| formula | space group | case | method | result |
|---|---|---|---|---|
| FeMn2Si2 | Immm | on the lattice of FeTi2Si2 | hybrid DFT (HSE06) | calculated electronic band gap 0.00 eV |
| tetragonal Cu1 Ti1 V2 | P4mm, no. 99 | - | MS-B86bl | volume per atom 13.8 Å^3/atom |
| monoclinic Co1 Si2 Zr2 | C2/m, no. 12 | -1.5% uniaxial strain along [001] | SevenNet-0 (machine-learned potential) | volume per atom 16.0 Å^3/atom |
| reidite (ZrSiO₄) | - | at 12 GPa | DFT-PBEsol | median energy of optical transitions 9.574 eV |